DFT results

Q: What does HSE06 hybrid DFT give for L12 Ag3In (+3.6% shear strain between [110] and [001])?
A: The lowest optical phonon frequency at Γ (imaginary shown as negative) is 89.18 cm⁻¹.

Q: What does PET-OMat-S (machine-learned potential) give for rutile vanadium dioxide (P42/mnm) (-1% uniaxial strain along [110]) (remark: doubtful: it relaxed to a cell whose proportions differ from the given one's by over 8%)?
A: The lowest optical phonon frequency at Γ (imaginary shown as negative) is 171.6 cm⁻¹.

Q: What does SOGGA give for Ba2CN2BrI (Cm) (at 6 GPa)?
A: The lowest optical phonon frequency at Γ (imaginary shown as negative) is 61.80 cm⁻¹, the ε∞ (isotropic average) is 4.202 and the mean long-wavelength refractive index is 2.050.

Task: estimate the PET-MAD-S 1.6 (machine-learned potential) result for tetragonal La4Pd2Zn2BC (I4/mmm).
Answer: lowest optical phonon frequency at Γ (imaginary shown as negative) 26.45 cm⁻¹